With r2SCAN + spin-orbit coupling, we obtain for orthorhombic ZnAg2Ba2O2Se2 (space group No. 64) a undoped Seebeck coefficient (900 K) of -514 μV/K.

With r2SCAN + spin-orbit coupling, we obtain for B20 RhGe (space group No. 198) (remark: The undoped crystal's own electrons and holes change the coefficient by 10 μV/K or more up to 10²¹ per cm³ at 300 K, up to 10²¹ at 600 K and up to 10²¹ at 900 K, and the second set's often at heavier doping and lower temperature too. Those values hang on the overlap, and on giving electrons and holes the same relaxation time. HSE06 gives these bands no gap) a undoped Seebeck coefficient (300 K) of 19 μV/K, a undoped Seebeck coefficient (600 K) of 29 μV/K and a undoped Seebeck coefficient (900 K) of 19 μV/K.

Calculations on tetragonal ordered InSb0.5P0.5 (space group No. 122) with r2SCAN + spin-orbit coupling (remark: The undoped crystal's own electrons and holes change the coefficient by 10 μV/K or more up to 10¹⁸ per cm³ at 600 K and up to 10¹⁹ at 900 K, and the second set's often at heavier doping and lower temperature too. Those values, of which some even have their sign reversed, hang on the gap, and on giving electrons and holes the same relaxation time. r2SCAN usually makes a gap too narrow. HSE06 gives these bands a gap of 0.69 eV) yield a undoped Seebeck coefficient (300 K) of -532 μV/K, a undoped Seebeck coefficient (600 K) of -270 μV/K and a undoped Seebeck coefficient (900 K) of -179 μV/K.

With HSE06 + spin-orbit coupling, we obtain for hexagonal hafnium iridium boride HfIr3B4 (space group No. 176) a undoped Seebeck coefficient (a, 300 K) of -1 μV/K, a undoped Seebeck coefficient (a, 600 K) of -5 μV/K, a undoped Seebeck coefficient (a, 900 K) of -11 μV/K, a undoped Seebeck coefficient (c, 300 K) of 16 μV/K, a undoped Seebeck coefficient (c, 600 K) of 14 μV/K and a undoped Seebeck coefficient (c, 900 K) of 10 μV/K.

Calculations on In4AsP3 (space group Amm2) with r2SCAN + spin-orbit coupling (remark: The undoped crystal's own electrons and holes change the coefficient by 10 μV/K or more up to 10¹⁸ per cm³ at 900 K, and the second set's often at heavier doping and lower temperature too. Those values hang on the gap, and on giving electrons and holes the same relaxation time. r2SCAN usually makes a gap too narrow. HSE06 gives these bands a gap of 1.06 eV) yield a undoped Seebeck coefficient (a, 600 K) of -428 μV/K, a undoped Seebeck coefficient (a, 900 K) of -270 μV/K, a undoped Seebeck coefficient (b, 600 K) of -499 μV/K, a undoped Seebeck coefficient (b, 900 K) of -308 μV/K, a undoped Seebeck coefficient (c, 600 K) of -471 μV/K and a undoped Seebeck coefficient (c, 900 K) of -293 μV/K.

With r2SCAN + spin-orbit coupling, we obtain for rhombohedral InCdSbTe (space group No. 160) (remark: The undoped crystal's own electrons and holes change the coefficient by 10 μV/K or more up to 10¹⁸ per cm³ at 600 K and up to 10¹⁹ at 900 K, and the second set's often at heavier doping and lower temperature too. Those values, of which some even have their sign reversed, hang on the gap, and on giving electrons and holes the same relaxation time. r2SCAN usually makes a gap too narrow. HSE06 gives these bands a gap of 0.55 eV) a undoped Seebeck coefficient (a, 300 K) of -343 μV/K, a undoped Seebeck coefficient (a, 600 K) of -204 μV/K, a undoped Seebeck coefficient (a, 900 K) of -148 μV/K, a undoped Seebeck coefficient (c, 300 K) of -511 μV/K, a undoped Seebeck coefficient (c, 600 K) of -247 μV/K and a undoped Seebeck coefficient (c, 900 K) of -159 μV/K.

With HSE06 + spin-orbit coupling, we obtain for BaGa2H2 (space group P-3m1) a undoped Seebeck coefficient (300 K) of -19 μV/K, a undoped Seebeck coefficient (600 K) of -27 μV/K and a undoped Seebeck coefficient (900 K) of -30 μV/K.

Calculations on Ge2Sb2Se5 (space group P-3m1) with HSE06 + spin-orbit coupling yield a undoped Seebeck coefficient (300 K) of 10 μV/K, a undoped Seebeck coefficient (600 K) of -11 μV/K and a undoped Seebeck coefficient (900 K) of -25 μV/K.

With HSE06 + spin-orbit coupling, we obtain for monoclinic SnCdAsP (space group No. 9) a undoped Seebeck coefficient (best conducting, 600 K) of -420 μV/K, a undoped Seebeck coefficient (best conducting, 900 K) of -274 μV/K, a undoped Seebeck coefficient (second, 600 K) of -484 μV/K, a undoped Seebeck coefficient (second, 900 K) of -308 μV/K, a undoped Seebeck coefficient (third, 600 K) of -464 μV/K and a undoped Seebeck coefficient (third, 900 K) of -295 μV/K.

Calculations on monoclinic lanthanum zinc palladium oxide La2ZnPdO6 (space group No. 14) with r2SCAN + spin-orbit coupling yield a undoped Seebeck coefficient (900 K) of -700 μV/K.

With HSE06 + spin-orbit coupling, we obtain for trigonal HgGeS (space group No. 156) a undoped Seebeck coefficient (a, 600 K) of -577 μV/K, a undoped Seebeck coefficient (a, 900 K) of -369 μV/K, a undoped Seebeck coefficient (c, 600 K) of 346 μV/K and a undoped Seebeck coefficient (c, 900 K) of 226 μV/K.

Calculations on orthorhombic ZnCu2GeS4 with r2SCAN + spin-orbit coupling (remark: The undoped crystal's own electrons and holes change the coefficient by 10 μV/K or more up to 10¹⁸ per cm³ at 900 K, and the second set's often at heavier doping and lower temperature too. Those values hang on the gap, and on giving electrons and holes the same relaxation time. r2SCAN usually makes a gap too narrow. HSE06 gives these bands a gap of 1.77 eV) yield a undoped Seebeck coefficient (600 K) of -505 μV/K and a undoped Seebeck coefficient (900 K) of -330 μV/K.

With HSE06 + spin-orbit coupling, we obtain for monoclinic rubidium copper sulfide RbCu3S2 (space group No. 12) a undoped Seebeck coefficient (900 K) of -376 μV/K.

With r2SCAN + spin-orbit coupling, we obtain for orthorhombic Au2SrGeSe4 (space group No. 23) (remark: The undoped crystal's own electrons and holes change the coefficient by 10 μV/K or more up to 10¹⁸ per cm³ at 900 K, and the second set's often at heavier doping and lower temperature too. Those values hang on the gap, and on giving electrons and holes the same relaxation time. r2SCAN usually makes a gap too narrow. HSE06 gives these bands a gap of 1.11 eV) a undoped Seebeck coefficient (600 K) of -33 μV/K and a undoped Seebeck coefficient (900 K) of -19 μV/K.

With r2SCAN + spin-orbit coupling, we obtain for monoclinic InTeS (space group No. 14) (remark: The undoped crystal's own electrons and holes change the coefficient by 10 μV/K or more up to 10¹⁹ per cm³ at 300 K, up to 10²⁰ at 600 K and up to 10²⁰ at 900 K, and the second set's often at heavier doping and lower temperature too. Those values hang on the gap, and on giving electrons and holes the same relaxation time. r2SCAN usually makes a gap too narrow. HSE06 gives these bands a gap of 0.46 eV) a undoped Seebeck coefficient (third, 300 K) of -287 μV/K, a undoped Seebeck coefficient (third, 600 K) of -232 μV/K and a undoped Seebeck coefficient (third, 900 K) of -215 μV/K.

With HSE06 + spin-orbit coupling, we obtain for Sc2ZnSe4 spinel a undoped Seebeck coefficient (600 K) of -259 μV/K and a undoped Seebeck coefficient (900 K) of -172 μV/K.